The band of the bend of OH bonded to Hf and Zr (mixed with the Zr-O stretch of OH bonded to Hf and Zr; symmetric Hf-O stretch of OH bonded to two Hf; the lower in wavenumber of 2 such; one mode per cell) at the reacting site after the step O-H* + ZrCl4 → O-ZrCl3* + HCl on OH-covered monoclinic HfO₂(1̄11) (2.3 terminal OH nm⁻², 2.3 bridging OH nm⁻²) (1.3 nm² cell) was studied in PBEsol (remark: not checked against measurements; the product may have lower forms; less sure, as it couples to atoms that were held), where its infrared intensity (per cell, field normal to the surface) equals 23 km/mol.

The band of the symmetric C-H stretch of CH3 bonded to N (2 modes per cell) at the reacting site after the step N-Hf(NH2)(NMe2)2* + NH3 → N-Hf(NH2)2(NMe2)* + HNMe2 (earlier: Hf(NMe2)4 binds at N-H and loses NMe2 as HNMe2, then NH3 replaces the grafted group's NMe2 with NH2, releasing HNMe2) on β-Si₃N₄(0001) (NH₂: 6.0 nm⁻², NH: 6.0 nm⁻²) (1.5 nm² cell) was studied in r2SCAN+rVV10 (remark: not checked against measurements; the product may have lower forms), where its infrared intensity (per cell, field normal to the surface) equals 25 km/mol.

The band of the Si-O stretch of OH bonded to Si (mixed with the motion of the slab's own bonds; bend of OH bonded to Si; the higher in wavenumber of 2 such; 2 modes per cell) at the reacting site after the step O-HfBr3* + H2O → O-HfBr2(OH)* + HBr (earlier: HfBr4 binds at O-H and loses Br as HBr) on α-cristobalite SiO₂(101) surface with 4.9 single silanol groups per nm² (1.6 nm² cell) was studied in PBEsol (remark: not checked against measurements; the product may have lower forms; rough, from few k-points), where its infrared intensity (per cell, summed over both in-plane directions) equals 150 km/mol.

The band of the umbrella of CH3 bonded to N (mixed with the antisymmetric deformation of CH3 bonded to N; 6 modes per cell) at the reacting site after the step C-H* + Hf(NMe2)4 → C-Hf(NMe2)3* + HNMe2 on diamond C(111):H surface (one H per top-layer C) (0.9 nm² cell) was studied in PBEsol (remark: not checked against measurements; the product may have lower forms; rough, from few k-points), where its infrared intensity (per cell, summed over both in-plane directions) equals 20 km/mol.

The band of the antisymmetric Al-O stretch of O bonded to three Al (one mode per cell) at the reacting site after the step O-SiMe3* + Al2Me6 → O-Al2Me5* + SiMe4 (earlier: SiMe3(NMe2) binds at O-H and loses NMe2 as HNMe2) on (0001)-oriented α-Al₂O₃ with a hydroxylated surface (15.3 bridging OH sites/nm²) (1.4 nm² cell) was studied in rev-vdW-DF2 (remark: not checked against measurements; the product may have lower forms), where its infrared intensity (per cell, field normal to the surface) equals 31 km/mol.

The band of the O-H stretch of hydrogen-bonded OH bonded to Hf and two La (one mode per cell) at the reacting site before the step O-H* + O-HfCl3* → (O)2HfCl2* + HCl (earlier: HfCl4 binds at O-H and loses Cl as HCl) on hydroxylated hexagonal La₂O₃(0001) surface with 10.0 OH/nm² (1.2 nm² cell) was studied in rev-vdW-DF2 (remark: not checked against measurements; one of several forms of this termination), where its infrared intensity (per cell, field normal to the surface) equals 0.4 km/mol.

The band of the Si-H stretch of SiH2 bonded to N and O (the lower in wavenumber of 2 such; one mode per cell) at the reacting site before the step O-SiH2(NEt2)* + H2O → O-SiH2(OH)* + HNEt2 (earlier: SiH2(NEt2)2 binds at O-H and loses NEt2 as HNEt2) on amorphous InGaZnO4 with 6.9 OH per nm² (1.2 nm² cell) was studied in r2SCAN+rVV10 (remark: not checked against measurements; one small patch, and a learned potential made the glass), where its infrared intensity (per cell, field normal to the surface) equals 46 km/mol.

The band of the antisymmetric deformation of CH3 bonded to N (2 modes per cell) at the reacting site after the step NMe2* → MeN=CH2* + H* (earlier: NMe2 is adsorbed alone) on bare molybdenum (110) substrate (1.1 nm² cell) was studied in PBEsol (remark: not checked against measurements; the product may have lower forms), where its infrared intensity (per cell, field normal to the surface) equals 3.7 km/mol.